optB88-vdW//rev-vdW-DF2 run on H2* + Br* → HBr* + H* over Mo(110) at an Br precoverage of 6.2 per nm², cell cross-section 1.12 nm^2 (remark: not checked against measurements) finished: reaction energy at infinite separation of the adsorbed species = 1.29 eV
PBEsol on HSE06 geometries run on wurtzite aluminum nitride [P6_3mc, hexagonal], complex of substitutional C on the N site and a vacancy on the N sublattice, charge -1, spin 1/2, about Cs symmetry, nucleus: N with 4 Al at 1.87 to 1.90 Å, 1.9 Å from the atom with the most spin, mean of 2 alike finished: isotropic ¹⁴N hfcc = 14.3 MHz, axial part b of the ¹⁴N hyperfine interaction (A∥ = a_iso + 2b) = 1.42 MHz, ¹⁴N quadrupole coupling constant e²qQ/h = -0.14 MHz, local spin population from Voronoi analysis = 0.034 electrons